DFT results

kalistrontite (potassium strontium sulfate) / HISS / calculated band gap by HISS 9.00 eV / calculated excess of the least direct gap over the band gap by HISS 0.00 eV